Task: estimate the ωB97M-V/SMD//B3LYP-D4 result for Si–O bond cleavage in Si(OH)₂F-OSiH₃ (a cluster model of SiO₂) by HF₂⁻ in aqueous solution (2 extra explicit H2O, [etchant] = 1 M, associative pathway) (remark: this method missed its lab check; rough, as its top isn't a saddle).
Answer: Gibbs free energy barrier at 25 °C (largest rise from the reactants or any preceding minimum) 28.8 kJ mol⁻¹, base-10 logarithm of the per-bond Eyring rate in s⁻¹ at 25 °C and an etchant concentration of 1 mol L⁻¹ 7.7 and log10 k_Eyring (second order, per bond, k in L mol⁻¹ s⁻¹, dilute limit, 25 °C) 7.7

Task: estimate the ωB97M-V/C-PCM//B3LYP-D4 result for Si–O bond cleavage in SiF₃-OSiH₃ (a cluster model of SiO₂) by HF₂⁻ in aqueous solution (4 extra explicit H2O, [etchant] = 1 M, associative pathway) (remark: this method missed its lab check).
Answer: free energy of activation ΔG_act (25 °C, max. rise from reactants or any prior minimum, even off-path) 35.2 kJ mol⁻¹ and base-10 logarithm of the per-bond Eyring rate in s⁻¹ at 25 °C and an etchant concentration of 1 mol L⁻¹ 6.6

Q: What does ωB97M-V/SMD//B3LYP-D4 give for scission of the In-O linkage in In(OH)₂(H₂O)-OGa(OH)₂(H₂O), a cluster model for an oxide containing In, Ga, Zn or Sn such as IGZO or ITO, by H₃PO₄ in water (plus 3 explicit H2O, etchant conc. 1 M, route beginning with attachment of the incoming group to the metal) (remark: this method missed its lab check; the metal has fewer neighbors than in many solids, so may react far more easily than its film; the metal may hold too few waters; ωB97M-V's barriers on metals are below measured ones; forms with a further bridge, which can be much lower, were left out)?
A: The Gibbs free energy barrier at 25 °C (largest rise from the reactants or any preceding minimum) is 43.6 kJ mol⁻¹ and the base-10 logarithm of the per-bond Eyring rate in s⁻¹ at 25 °C and an etchant concentration of 1 mol L⁻¹ is 5.1.

Task: estimate the ωB97M-V/C-PCM//B3LYP-D4 result for Nb–N bond cleavage in NbO(OH)₂-NHNbO(OH)₂ (a cluster model of the oxidized niobium nitride surface) by F⁻ in aqueous solution (plus 3 explicit H2O, etchant conc. 1 M, route beginning with attachment of the incoming group to the metal) (remark: this method missed its lab check; the metal has fewer neighbors than in many solids, so may react far more easily than its film; the metal may hold too few waters; ωB97M-V's barriers on metals are below measured ones; forms with a further bridge, which can be much lower, were left out).
Answer: Gibbs free energy barrier at 25 °C (largest rise from the reactants or any preceding minimum) 16.1 kJ mol⁻¹ and base-10 logarithm of the per-bond Eyring rate in s⁻¹ at 25 °C and an etchant concentration of 1 mol L⁻¹ 10.0

Task: estimate the r2SCAN-D4/SMD//B3LYP-D4 result for Sc–O bond cleavage in ScCl₂(H₂O)-OSc(OH)₂(H₂O) (a cluster model of Sc₂O₃) by HF₂⁻ in aqueous solution (3 addl. explicit H2O, 1 M etchant, alt. path (not lowest found), ligand association at the metal first) (remark: this method missed its lab check; the metal has fewer neighbors than in many solids, so may react far more easily than its film; the metal may hold too few waters; ωB97M-V's barriers on metals are below measured ones; forms with a further bridge, which can be much lower, were left out).
Answer: Gibbs free energy barrier at 25 °C (largest rise from the reactants or any preceding minimum) 47.1 kJ mol⁻¹

Task: estimate the r2SCAN-D4/SMD//B3LYP-D4 result for the attack of HF₂⁻, accompanied by NH₄⁺, that cleaves the Si–N bond of Si(CH₃)(NH₂)₂-NHSiH₃ (a molecular model of SiCN) in water (associative mechanism, 3 additional explicit waters, preformed etchant complex at 1 mol/L) (remark: this method missed its lab check; probably overstates the barrier, as another protonated group would leave first; another path, with a much lower barrier, may be taken instead; ωB97M-V's Si-N barriers are far below those from measured etch rates).
Answer: Gibbs free energy barrier at 25 °C (largest rise from the reactants or any preceding minimum) 33.1 kJ mol⁻¹ and log10 of the reaction rate per bond in 1/s from the Eyring equation at 25 °C with the preassociated etchant complex at 1 M 7.0

Task: estimate the ωB97M-V/C-PCM//B3LYP-D4 result for the aqueous cleavage of the Zr-O bond of Zr(OSiH3)2(OH)-OSiH3 (a cluster model of a silicate of Zr) by OH⁻ (3 further explicit waters, etchant at 1 mol/L, hydrolysis) (remark: this method missed its lab check; the vibrations don't confirm a saddle; the metal has fewer neighbors than in many solids, so may react far more easily than its film; the metal may hold too few waters; ωB97M-V's barriers on metals are below measured ones; forms with a further bridge, which can be much lower, were left out).
Answer: Gibbs free energy barrier at 25 °C (largest rise from the reactants or any preceding minimum) 63.1 kJ mol⁻¹ and base-10 logarithm of the per-bond Eyring rate in s⁻¹ at 25 °C and an etchant concentration of 1 mol L⁻¹ 1.7

Task: estimate the PBE0-D3(BJ)/SMD//B3LYP-D4 result for the breaking of the Si-C bond by H2O attack on SiF₃-CH₃ (a molecular model of low-k organosilicate) in aqueous media (in neat water with 6 additional explicit waters, associative route) (remark: this method missed its lab check).
Answer: Gibbs free energy barrier at 25 °C (largest rise from the reactants or any preceding minimum) 137.8 kJ mol⁻¹ and log10 of the Eyring rate constant per bond (s⁻¹) in pure water at 25 °C -11.3

Task: estimate the ωB97M-V/SMD//B3LYP-D4 result for the splitting of the silicon model compound Si(OH)₃-SiH₂SiH₃ at the Si-Si bond by the F⁻ anion in water (3 extra explicit H2O, [etchant] = 1 M, associative pathway) (remark: this method missed its lab check).
Answer: Gibbs free energy barrier at 25 °C (largest rise from the reactants or any preceding minimum) 39.1 kJ mol⁻¹, base-10 logarithm of the per-bond Eyring rate in s⁻¹ at 25 °C and an etchant concentration of 1 mol L⁻¹ 5.9 and log10 k_Eyring (second order, per bond, k in L mol⁻¹ s⁻¹, dilute limit, 25 °C) 5.9

Q: What does LC-ωPBE-D3(BJ)/SMD//B3LYP-D4 give for the aqueous etch step in which OH⁻ breaks the Si-O bond of the SiH(CH₃)₂-OSiH₃ cluster (a model for a silylated oxide or low-k layer) (3 extra explicit H2O, [etchant] = 1 M, associative pathway) (remark: this method missed its lab check)?
A: The Gibbs free energy barrier at 25 °C (largest rise from the reactants or any preceding minimum) is 63.0 kJ mol⁻¹ and the base-10 logarithm of the per-bond Eyring rate in s⁻¹ at 25 °C and an etchant concentration of 1 mol L⁻¹ is 1.8.

Q: What does ωB97M-V/SMD//B3LYP-D4 give for NH₃-assisted hydrolysis of the Si–N bond in the silicon nitride cluster model Si(NH₂)F₂-NHSiH₃ in aqueous solution (3 additional explicit waters, etchant concentration 1 mol/L, associative mechanism, alternative to the lowest-energy path located) (remark: this method missed its lab check; ωB97M-V's Si-N barriers are far below those from measured etch rates)?
A: The Gibbs free energy barrier at 25 °C (largest rise from the reactants or any preceding minimum) is 46.7 kJ mol⁻¹.

Q: What does ωB97M-V/SMD//B3LYP-D4 give for HF attack on a Ti(OH)F₂-OTi(OH)₃ cluster representing TiO₂ with Ti–O bond rupture in aqueous medium (plus 3 explicit H2O, etchant conc. 1 M, route beginning with attachment of the incoming group to the metal) (remark: this method missed its lab check; rough, as its top isn't a saddle; the metal has fewer neighbors than in many solids, so may react far more easily than its film; the metal may hold too few waters; ωB97M-V's barriers on metals are below measured ones; forms with a further bridge, which can be much lower, were left out)?
A: The Gibbs free energy barrier at 25 °C (largest rise from the reactants or any preceding minimum) is 59.4 kJ mol⁻¹ and the base-10 logarithm of the per-bond Eyring rate in s⁻¹ at 25 °C and an etchant concentration of 1 mol L⁻¹ is 2.4.

Q: What does DLPNO-CCSD(T)/CBS//B3LYP-D4 plus ωB97M-V/SMD solvation give for Si-Si bond cleavage in SiF₃-SiH₂F (a cluster model of silicon) by HF₂⁻ in aqueous solution (3 additional explicit waters, etchant concentration 1 mol/L, associative mechanism, alternative to the lowest-energy path located) (remark: this method missed its lab check)?
A: The Gibbs free energy barrier at 25 °C (largest rise from the reactants or any preceding minimum) is 73.2 kJ mol⁻¹.

Task: estimate the LC-ωPBE-D3(BJ)/SMD//B3LYP-D4 result for the Si-O bond-breaking step in the wet etch of SiF₃-OTi(OH)₃ (cluster model of Ti silicate) by aqueous F⁻ (3 extra explicit H2O, [etchant] = 1 M, associative pathway) (remark: this method missed its lab check; the metal has fewer neighbors than in many solids, so may react far more easily than its film; the metal may hold too few waters; forms with a further bridge, which can be much lower, were left out).
Answer: Gibbs free energy barrier at 25 °C (largest rise from the reactants or any preceding minimum) 48.3 kJ mol⁻¹ and base-10 logarithm of the per-bond Eyring rate in s⁻¹ at 25 °C and an etchant concentration of 1 mol L⁻¹ 4.3

Task: estimate the r2SCAN-D4/SMD//B3LYP-D4 result for Si(OSiH₃)(SiH₃)₂-H + H2O (aq, H₃PO₄-assisted), Si-H bond cleavage (native oxide of Si cluster) (3 extra explicit H2O, [etchant] = 1 M, associative pathway) (remark: this method missed its lab check).
Answer: Gibbs free energy barrier at 25 °C (largest rise from the reactants or any preceding minimum) 86.1 kJ mol⁻¹ and base-10 logarithm of the per-bond Eyring rate in s⁻¹ at 25 °C and an etchant concentration of 1 mol L⁻¹ -2.3

Q: What does ωB97M-V/C-PCM//B3LYP-D4 give for HF attack on a Si(OH)₃-Ge(SiH₃)₃ cluster representing SiGe with Si–Ge bond rupture in aqueous medium (3 extra explicit H2O, [etchant] = 1 M, associative pathway) (remark: this method missed its lab check; ωB97M-V's barriers for Ge and SiGe are far above those from measured etch rates)?
A: The Gibbs free energy barrier at 25 °C (largest rise from the reactants or any preceding minimum) is 65.5 kJ mol⁻¹ and the base-10 logarithm of the per-bond Eyring rate in s⁻¹ at 25 °C and an etchant concentration of 1 mol L⁻¹ is 1.3.